Simulation summary

* wurtzite AlN with In on 33.3% of the cation sites, (0001) film at +3% biaxial strain, one quasi-random Al32In16N48 cell, single domain: GGA-PBEsol (remark: not checked against measurements) piezoelectric coefficient e33 1.87 C/m2, piezoelectric coefficient e31 -0.43 C/m2, piezoelectric coefficient e15 -0.22 C/m2, substrate-clamped piezoelectric coefficient (e31,f) -1.15 C/m2
* wurtzite ZnO with tin substituted on 4.17% of cation sites and a compensating cation-vacancy concentration of 4.17% of cation sites, cell and ions relaxed to zero stress, one Zn₄₄Sn₂O₄₈ SQS cell, single ferroelectric domain: DFT-LDA (remark: not checked against measurements; the gap is narrow, which makes responses unsure) piezoelectric coefficient e33 1.84 C/m2, piezoelectric coefficient e31 -0.50 C/m2, piezoelectric coefficient e15 -0.47 C/m2, substrate-clamped piezoelectric coefficient (e31,f) -1.55 C/m2
* calcium-doped ZrO₂ in the polar Pca2_1 phase, Ca on 3.12% of cation sites with compensating V_O on 1.56% of O sites, (111) film, +3% biaxial strain, Zr₃₁CaO₆₃ SQS cell, single domain, axis 1 = long axis, axis 3 ∥ P (fluorite reference): r²SCAN (remark: not checked against measurements; the polar phase is strongly distorted) piezoelectric coefficient e33 -1.49 C/m2, piezoelectric coefficient e31 -3.42 C/m2, piezoelectric coefficient e32 -2.82 C/m2, piezoelectric coefficient e15 -0.34 C/m2, piezoelectric coefficient e24 0.98 C/m2
* wurtzite GaN with 12.5% Be and 12.5% Hf on the cation sublattice, cell and ions relaxed to zero stress, one Ga₃₆Be₆Hf₆N₄₈ SQS cell, single ferroelectric domain: r2SCAN+rVV10 (remark: not checked against measurements) piezoelectric coefficient e33 1.77 C/m2, piezoelectric coefficient e31 -0.58 C/m2, piezoelectric coefficient e15 -0.23 C/m2, substrate-clamped piezoelectric coefficient (e31,f) -1.30 C/m2
* lead-doped ZrO₂ in the polar Pca2_1 phase, Pb on 3.12% of cation sites with compensating V_O on 1.56% of O sites, fully relaxed, one Zr₃₁PbO₆₃ special quasirandom structure (SQS), single-domain, x_1 along the long axis and x_3 along P, with P referenced to fluorite: GGA-PBEsol (remark: not checked against measurements) piezoelectric coefficient e33 -1.46 C/m2, piezoelectric coefficient e31 -1.56 C/m2, piezoelectric coefficient e32 -1.91 C/m2, piezoelectric coefficient e15 -0.25 C/m2, piezoelectric coefficient e24 0.75 C/m2
* wurtzite AlN with 8.33% La on the cation sublattice, (0001)-oriented film at -1% biaxial strain, single Al₄₄La₄N₄₈ special quasirandom structure, monodomain: r2SCAN+rVV10 (remark: not checked against measurements) piezoelectric coefficient e33 1.33 C/m2, piezoelectric coefficient e31 -0.63 C/m2, piezoelectric coefficient e15 -0.51 C/m2, substrate-clamped piezoelectric coefficient (e31,f) -1.05 C/m2
* wurtzite AlN with 8.33% B on the cation sublattice, (0001)-oriented film at +3% biaxial strain, single Al₄₄B₄N₄₈ special quasirandom structure, monodomain: r²SCAN (remark: not checked against measurements) piezoelectric coefficient e33 2.09 C/m2, piezoelectric coefficient e31 -0.35 C/m2, piezoelectric coefficient e15 0.07 C/m2, substrate-clamped piezoelectric coefficient (e31,f) -1.08 C/m2
* magnesium-doped HfO₂ in the polar Pca2_1 phase, Mg on 6.25% of cation sites with compensating V_O on 3.12% of O sites, (111) film, 0% biaxial strain, Hf₃₀Mg₂O₆₂ SQS cell, single domain, axis 1 = long axis, axis 3 ∥ P (fluorite reference): GGA-PBEsol (remark: not checked against measurements) piezoelectric coefficient e33 -0.93 C/m2, piezoelectric coefficient e31 -0.93 C/m2, piezoelectric coefficient e32 -1.07 C/m2, piezoelectric coefficient e15 -0.05 C/m2, piezoelectric coefficient e24 0.64 C/m2
* wurtzite AlN with 16.7% Zn and 16.7% Si on the cation sublattice, (0001)-oriented film at -2% biaxial strain, single Al₃₂Zn₈Si₈N₄₈ special quasirandom structure, monodomain: DFT-LDA (remark: not checked against measurements) piezoelectric coefficient e33 1.01 C/m2, piezoelectric coefficient e31 -0.72 C/m2, piezoelectric coefficient e15 -0.50 C/m2, substrate-clamped piezoelectric coefficient (e31,f) -1.00 C/m2
* Al,F-codoped polar orthorhombic Hf₀.₅Zr₀.₅O₂ (Pca2₁) with Al on 12.5% of cation sites and F on 6.25% of anion sites, fully relaxed, one Hf₁₄Zr₁₄Al₄O₆₀F₄ special quasirandom structure (SQS), single-domain, x_1 along the long axis and x_3 along P, with P referenced to fluorite: GGA-PBEsol (remark: not checked against measurements; a more distorted form of the stress-free polar phase is lower) piezoelectric coefficient e33 -1.61 C/m2, piezoelectric coefficient e31 -2.47 C/m2, piezoelectric coefficient e32 -1.68 C/m2, piezoelectric coefficient e15 -0.52 C/m2, piezoelectric coefficient e24 0.63 C/m2
* polar orthorhombic (Pca21) Hf0.5Zr0.5O2 with Ca on 3.12% of the cation sites and compensating vacancies on 1.56% of the O sites, (001) film at +2% biaxial strain, one quasi-random Zr16Hf15CaO63 cell, single domain, axis 1 the long one and 3 along the polarization as counted from fluorite: DFT-LDA (remark: not checked against measurements) piezoelectric coefficient e33 -2.00 C/m2, piezoelectric coefficient e31 -1.93 C/m2, piezoelectric coefficient e32 -1.68 C/m2, piezoelectric coefficient e15 -0.38 C/m2, piezoelectric coefficient e24 0.55 C/m2
* wurtzite GaN with 16.7% Mg and 16.7% Si on the cation sublattice, cell and ions relaxed to zero stress, one Ga₃₂Mg₈Si₈N₄₈ SQS cell, single ferroelectric domain: HSE (remark: not checked against measurements) piezoelectric coefficient e33 0.88 C/m2, piezoelectric coefficient e31 -0.43 C/m2, piezoelectric coefficient e15 -0.29 C/m2, substrate-clamped piezoelectric coefficient (e31,f) -0.67 C/m2